LDA gives GeSiW (Cmme) (superlattice period 2 + 2) a density of 11.35 g/cm³, a mean distance to the nearest neighbour of 2.595 Å, a lattice constant a of 4.579 Å, a lattice constant b of 7.946 Å, a lattice constant c of 9.155 Å and a mean distance from Si to its 10 nearest neighbours of 2.636 Å. GGA-PBEsol predicts that CrV (P4/mmm) (superlattice period 3 + 3) has a density of states within about 0.4 eV of the Fermi level of 0.853 states/eV per atom, a Drude plasma energy (mean over directions) of 6.463 eV, a Drude plasma energy (in the basal plane) of 6.869 eV, a Drude plasma energy (along c) of 5.561 eV, a resistivity times mean free path, ρλ (mean over directions) of 6.223 10⁻¹⁶ Ω m² and a resistivity times mean free path, ρλ (in the basal plane) of 5.524 10⁻¹⁶ Ω m². GGA-PBE gives GeSi (Pmma) (superlattice period 4 + 4) a volume of 22.1 Å³/atom. AM05 predicts that Zr2TaNbN4 (P21/m) (2 + 2 superlattice) has a volume of 11.1 Å³/atom. GGA-PBE predicts that Cd2Se2TeZn (Imm2) has a formation energy of -0.56 eV/atom. LDA gives a two-dimensional crystal of Bi2Se2Te (bilayer, parallel stacking, Se over Te) an electron affinity of 5.09 eV. r²SCAN gives Li2Rb2SSe (P2_1/m) (superlattice period 4 + 4) a density of 3.273 g/cm³, a mean distance to the nearest neighbour of 2.822 Å, a lattice constant a of 7.398 Å, a lattice constant b of 4.503 Å, a lattice constant c of 18.02 Å and a β of the conventional cell of 90.15 °. r²SCAN gives silver tantalate (Pm-3m) (remark: doubtful: it includes the strain energy of another functional's geometry) a formation energy of -2.23 eV/atom. PET-OMat-S (machine-learned potential) gives lanthanum digermanide (P6/mmm) a volume of 24.4 Å³/atom. GGA-PBEsol gives rock-salt calcium selenide an electron effective mass of 0.38 m_e. GGA-PBE predicts that PdPtSr (Imma) (superlattice period 1 + 1) has a formation energy of -0.75 eV/atom. MACE-MPA-0 (machine-learned potential) predicts that C2HfTi (P-6m2) (remark: doubtful: it relaxed to a cell whose proportions differ from the given one's by over 8%) has a shear modulus (Hill average) of 135.3 GPa, a Young's modulus (Hill average) of 339.4 GPa, an elastic constant C11 of 430.1 GPa, an elastic constant C12 of 139.1 GPa, an elastic constant C13 of 128.9 GPa and an elastic constant C33 of 416.9 GPa.